We ran r2SCAN+rVV10 on a 2-atom Ni cluster on α-cristobalite SiO2(101) with 2.4 OSiMe3 and 2.4 OH per nm² (lowest flat-lying form) (remark: an atom lies within the surface) and found that its smallest Ni-Ni separation within the cluster is 2.11 Å, its nearest-neighbour distance to surface H is 1.97 Å, its net Bader charge of the cluster is 0.14 e, its net Hirshfeld spin moment of the cluster is 2.0 μ_B and its adhesion energy relative to the free cluster frozen in its supported geometry (positive = bound) is 1.62 eV.
When a 3-atom Ni cluster on TiN(111) terminated by a complete F layer at the positions of the next N layer (lowest heaped or upright form) is calculated with r2SCAN+rVV10 (remark: an idealized termination), the smallest Ni-Ni separation within the cluster is 2.19 Å, the nearest-neighbour distance to surface F is 2.00 Å, the net Bader charge of the cluster is 0.58 e, the net Hirshfeld spin moment of the cluster is 2.7 μ_B and the adhesion energy relative to the free cluster frozen in its supported geometry (positive = bound) is 1.17 eV.